Crystal & Symmetry & Case & Functional & Remark & Result \\
\hline
ligand-exchange pathway from GeH(CH$_2$CH$_3$)$_3$ + Zn(C$_2$H$_5$)$_2$ to Ge(CH$_2$CH$_3$)$_4$ + ZnH(C$_2$H$_5$) in the gas phase & - & - & PBE0-D3(BJ)//ωB97X-D3(BJ) & not checked against measurements & activation enthalpy ΔH‡ at 298 K for the singlet pathway from isolated reactants 128.5 kJ mol⁻¹ \\
interstitial H near the interface of pseudomorphic Si on Si0.75Ge0.25(001) & - & 4.1 Å into the Si from interface 1, bonded to 2 Si at charge +1, bonded to 1 Si at charge -1 & DFT-r2SCAN & one site in one model; shallow levels aren't counted & q(E$_F$ = E$_{VBM}$), Si$_{0.75}$Ge$_{0.25}$ 1 e; stable charge q at the Si$_{0.75}$Ge$_{0.25}$ conduction-band edge Fermi level position -1 e \\
α-cristobalite SiO2(101) with 4.9 single silanols per nm² & - & band of the C-C stretch of CH bonded to two C and Mg (mixed with the bend of CH bonded to two C and Mg; the higher in wavenumber of 2 such; 2 modes per cell) at the reacting site after the step O-SiMe3* + MgCp2 → O-Mg(C5H5)* + Si(C5H5)Me3 (earlier: SiMe3(NMe2) binds at O-H and loses NMe2 as HNMe2), 1.6 nm² cell & DFT-PBEsol & not checked against measurements; the product may have lower forms; rough, from few k-points & IR band intensity per simulation cell (sum over both field directions parallel to the surface) 0.3 km/mol \\
SiH$_3$Cl* → SiH$_2$Cl* + H* on the Ni-terminated (100) surface of δ-Ni$_2$Si (b < a < c setting) with 2.9 PF$_3$/nm² preadsorbed & - & 1.05 nm² cell & optB88-vdW//rev-vdW-DF2 & the same calculation in rev-vdW-DF2 missed its lab check on clean surfaces' barriers; an adsorbed state may be short-lived; it may split as it lands & E$_a$ from the adsorbed reactant 0.01 eV \\
BiSbTe$_3$ & P2/m & Nb atom occupying a Bi lattice site, an ordered alloy & DFT-HSE06 & a charge may not be stable; this method missed its lab check & max. stable charge state q 2 e; minimum stable charge q$_{min}$ -1 e \\
bare bixbyite In2O3(111) & - & recoil ejection of In from the surface, kick 25° from the outward normal at a random open azimuth to the In atom, which has 5 In-O bonds to the surface and lies 0.87 Å below the highest atom, 1.78 nm² cell at 0 K & r2SCAN+rVV10 on r2SCAN geometries & not checked against measurements & rigid dissociation energy for loss of neutral In (no atoms relaxed) 12.22 eV \\
diffusion of the pair of substitutional Sb and a vacancy on Si sites along the coincidence interface of tetragonal MoSi2(110) with Si-terminated 3C-SiC(111) & - & matched at 4:9 surface cells, rotated by 0.1°, SiC strained by -2% and -2.3% & DFT-r2SCAN & this method missed its lab check; an idealized interface & E$_{segr}$ vs the same defect in bulk MoSi$_2$ (<0 = bound) -1.22 eV \\
alpha-Al$_2$O$_3$ & - & Na atom occupying an Al lattice site, charge -1, spin 1/2, about C1 symmetry, nucleus: O with 4 Al at 1.87 to 2.04 Å, 2.18 Å from the atom with the most spin & PBEsol on HSE06 geometries & - & a$_{iso}$(¹⁷O) -33.4 MHz; ¹⁷O anisotropic hfi parameter (A∥ − a)/2 -40.5 MHz; ¹⁷O nuclear quadrupole coupling e²Qq/h -4.02 MHz; spin density integrated over the atom's Voronoi cell 0.251 electrons \\